Calculated properties

melt-quenched amorphous Si0.59B0.41 (density 2.428 g/cm³) by r2SCAN+rVV10 (remark: a learned potential made the glass) -> Young's modulus (Y) 148 GPa, mean coordination number 4.71, average bond length 2.093 Å, E_form 0.298 eV per atom, P -1.1 GPa
melt-quenched amorphous SiO2-Al2O3-La2O3 (15.6 mol% Al2O3 and 9.4 mol% La2O3, balance SiO2) by DFT-r2SCAN (remark: a learned potential made the glass) -> theoretical band gap including tail states 4.08 eV
amorphous Si55Al27B11Ti7 oxide by DFT-r2SCAN (remark: a learned potential made the glass) -> zero-frequency dielectric constant 5.15
melt-quenched amorphous Y2O3/HfO2-doped ZrO2 (11.7 mol% Y2O3 and 10.1 mol% HfO2) by DFT-r2SCAN (remark: a learned potential made the glass) -> zero-frequency dielectric constant 23.2
melt-quenched amorphous Te64As36 by r2SCAN+rVV10 (remark: a learned potential made the glass) -> ρ 5.466 g/cm3, Young's modulus (Y) 18.3 GPa, mean coordination number 2.45, average bond length 2.687 Å, E_form 0.121 eV per atom
melt-quenched amorphous Ta2O5-ZrO2-TiO2 (27.4 mol% Ta2O5 and 17.8 mol% TiO2, balance ZrO2) by r2SCAN+rVV10 (remark: a learned potential made the glass) -> ρ 6.364 g/cm3, Young's modulus (Y) 110 GPa, cation coordination number (mean) 6.00, average bond length 2.040 Å, E_form -3.32 eV per atom
melt-quenched amorphous Se30S28As21Ge21 by r2SCAN with HSE06's shift (remark: a learned potential made the glass; this method failed a lab check: Tauc gap, between like materials) -> theoretical Tauc gap energy ET 1.89 eV
amorphous In67Si14Sn12W7 oxide by r2SCAN with HSE06's shift (remark: a learned potential made the glass) -> theoretical Tauc gap energy ET 2.97 eV, index of refraction (n) for 633 nm light 2.009